First-principles data

tetragonal Mg$_{2}$PtAu [P4/mmm] by r²SCAN -> magnesium electric field gradient (V$_{zz}$) -0.07 ×10²¹ V/m², EFG asymmetry parameter η at the Mg site 0.50, absolute value of the nuclear quadrupole coupling constant of magnesium 0.330 MHz, position of the highest-frequency peak in the magnesium NQR spectrum 0.095 MHz
Mg2ZrAg3 [P4/mmm] by r²SCAN -> minimum Mg–Ag interatomic distance 2.84 Å, minimum Zr–Ag interatomic distance 3.01 Å
orthorhombic BaIrIn$_{3}$ [Pnma] by r²SCAN -> Ba-5d N(E$_{F}$) per eV per Ba atom 0.54, Ir-5d N(E$_{F}$) per eV per Ir atom 0.57, In-5s N(E$_{F}$) per eV per In atom 0.054, In-5p N(E$_{F}$) per eV per In atom 0.41
ThCr2Si2-type PrNi$_{2}$As$_{2}$ [I4/mmm] by r²SCAN -> reflectivity for light of wavelength 450 nm 40 %, reflectivity for light of wavelength 550 nm 46 %, reflectivity for light of wavelength 633 nm 56 %, reflectivity for light of wavelength 650 nm 57 %
triclinic C$_{4}$H$_{12}$O$_{10}$Sr [P-1] by r²SCAN+rVV10 -> E_above_hull 74 meV atom⁻¹, crystal binding energy relative to isolated atoms 4.49 eV per atom, density 2.10 g/cm^3
Sc2MgRh5B2 [P4/mbm] by r²SCAN -> free-carrier plasma energy without interband screening 3.32 eV, minimum principal-axis bare plasma energy ħω_p,min 3.01 eV, energy of the lowest plasmon mode 13.31 eV, percentage of solar radiation absorbed by an opaque slab 46 %, daylight transmission at 10 nm thickness 25 %, width of the hyperbolic region 0.00 eV
orthorhombic La$_{2}$YbH$_{8}$ [Immm] by r²SCAN -> average QTAIM atomic volume of La 19.9 Å³, average QTAIM atomic volume of Yb 15.9 Å³, average QTAIM atomic volume of H 8.6 Å³
rhombohedral La$_{3}$Ni$_{2}$ [R-3c] by r²SCAN -> CIELAB lightness L* 80, CIELAB a* 1, CIE b* 0.00, CIELAB chroma C* 1
Na3Ag2HP4O14 [P-1] by r²SCAN -> E_above_hull 12 meV atom⁻¹, crystal binding energy relative to isolated atoms 4.65 eV per atom, density 3.39 g/cm^3
BiInTe [Pnma] by r²SCAN+rVV10 -> electron effective mass for density of states calculations 0.52 m0, electron effective density of states (Nc) at 300 K 9.4e+18 cm⁻³, energy difference between the first and second conduction bands 0.06 eV, hole mass 0.65 m0, valence-band density-of-states effective mass 1.5 m0, effective DOS N$_{v}$ (T = 300 K) 4.5e+19 cm⁻³
C54 titanium disilicide by r²SCAN -> formation energy from the elements -0.52 eV per atom [experiment: formation enthalpy -42.9 kcal/mol (298 K)]
monoclinic lanthanum tantalum oxynitride [P2$_{1}$/c] by r²SCAN -> minimum Ta–N interatomic distance 1.96 Å, minimum Ta–O interatomic distance 2.11 Å, minimum La–O interatomic distance 2.49 Å
CoFeF4 [Pnc2] by r²SCAN+U shifted to the HSE06 gap -> long-wavelength refractive index 1.55, ε$_{inf}$ 2.39, refractive index at 589 nm 1.56, birefringence in the long-wavelength limit 0.024, birefringence Δn at 589 nm 0.025, ν$_{d}$ 59
monoclinic Rh$_{2}$In$_{5}$ [C2/m] by r²SCAN -> elastic constant C$_{44}$ 62.6 GPa, elastic constant C$_{55}$ 21.6 GPa, elastic constant C$_{66}$ 45.9 GPa, elastic constant C$_{15}$ -12.2 GPa, elastic constant C$_{25}$ 2.7 GPa, elastic constant C$_{35}$ 11.6 GPa
BaLaPd4In2 [P-6m2] by r²SCAN -> position of the reflectivity dip 470 nm, dip reflectivity R$_{dip}$ 38 %
hexagonal Mg$_{2}$Co$_{3}$Si [P6$_{3}$/mmc] by r²SCAN -> imaginary part of the interband dielectric function at 0.5 eV 58, imaginary part of the interband dielectric function at 0.75 eV 51, imaginary part of the interband dielectric function at 1 eV 53, imaginary part of the interband dielectric function at 1.25 eV 39, imaginary part of the interband dielectric function at 1.5 eV 34, imaginary part of the interband dielectric function at 2 eV 21
BaCa2LaNi [P4/mmm] by r²SCAN -> CIELAB lightness L* 80, CIELAB a* -1, CIE b* 3, CIELAB chroma C* 3
K2SrVB5O12 [P21] by r²SCAN -> average QTAIM atomic volume of K 20.4 Å³, average QTAIM atomic volume of Sr 16.8 Å³, average QTAIM atomic volume of V 7.9 Å³, average QTAIM atomic volume of B 1.4 Å³, average QTAIM atomic volume of O 16.5 Å³
tetragonal Sr$_{5}$Bi$_{3}$N [I4/mcm] by r²SCAN + spin-orbit coupling -> spin-orbit-induced spin splitting in the valence band 0.00 meV, spin-splitting parameter α of the valence band 0.00 eV Å, CB spin splitting 0.00 meV, spin-splitting coefficient α$_{CB}$ 0.00 eV Å
triclinic Ag$_{2}$MnAuCl$_{6}$ [P1] by HSE06 -> largest sphere-integrated Mn moment magnitude 4.30 Bohr magnetons, largest sphere-integrated Ag moment magnitude 0.21 Bohr magnetons
monoclinic Sr$_{2}$InSbP [P2$_{1}$/m] by r²SCAN+rVV10 -> real permittivity ε′ at 633 nm 9.0, imaginary dielectric function ε$_{2}$(633 nm) 8.6
hexagonal zirconium nickel tin [P6$_{3}$mc] by r²SCAN -> formation energy from the elements -0.64 eV per atom
monoclinic C$_{16}$H$_{14}$N$_{4}$O$_{6}$ [C2/c] by r²SCAN+rVV10 shifted to the HSE06 gap -> calculated absorption edge offset above E$_{g}$ 0.07 eV, energy at which direct absorption first reaches 10 per micrometre 2.51 eV, direct-transition absorption coefficient α(589 nm) 0.00 per μm, maximum theoretical PV efficiency for a 0.5-micrometer-thick absorber (direct absorption only) 11.6 %
monoclinic Ca$_{3}$Cu$_{4}$Si$_{2}$ [C2/m] by r²SCAN -> volume-normalised absorption cross-section of a small spherical particle in water over 400–700 nm 25 μm²/μm³, volume-normalised absorption cross-section of a small spherical particle in water over 700–1350 nm 6.5 μm²/μm³
monoclinic Li$_{2}$V(CO$_{3}$)(PO$_{4}$) [P2$_{1}$] by r²SCAN+U -> net spin moment 0.17 μ_B/atom
rhombohedral Cu$_{3}$Ag [R-3m] by r²SCAN -> imaginary part of the interband dielectric function at 3 eV 5.9, imaginary part of the interband dielectric function at 5 eV 5.4
tetragonal LaPtAuSi$_{2}$ [P4/nmm] by r²SCAN -> elastic constant C$_{11}$ 226 GPa, elastic constant C$_{12}$ 76.7 GPa, elastic constant C$_{13}$ 104 GPa, elastic constant C$_{33}$ 218 GPa, elastic constant C$_{44}$ 76.2 GPa, elastic constant C$_{66}$ 47.5 GPa
orthorhombic molybdenum mononitride [Pnma] by r²SCAN (remark: metallic, and in good metals electrons carry most of the heat) -> bulk/shear modulus ratio 1.57, longitudinal speed of sound 8.44 km s⁻¹, transverse elastic wave velocity v$_{t}$ 4.95 km s⁻¹, average sound speed v$_{avg}$ 5.49 km s⁻¹, Debye temperature T$_{D}$ 757 K, theoretical minimum κ$_{L}$ 2.2 W m-1 K-1
triclinic C$_{10}$H$_{14}$CuN$_{4}$O$_{12}$ [P-1] by r²SCAN+rVV10 -> saturation magnetization 0.032 T
tetragonal Hf$_{4}$Ru$_{3}$Rh [I4/mmm] by r²SCAN -> bulk modulus K 203 GPa
CsCuCrTeSe2 [P21/m] by r²SCAN+rVV10 -> spin polarization P of the electric current -4 %
trigonal MgPaUO$_{6}$ [P-31c] by r²SCAN -> absolute value of the nuclear quadrupole coupling constant of oxygen 1.24 MHz, position of the highest-frequency peak in the oxygen NQR spectrum 0.353 MHz